## Pt single adatom on wurtzite-structure ZnO (10-10), no adsorbates
r2SCAN+rVV10 results
remark: this method missed its lab check on barriers; the adatom is metastable, as it's lower once it enters or rearranges the surface; the program warned about an electronic state
activation energy for surface diffusion by hopping, second-lowest-barrier direction: 1.332 eV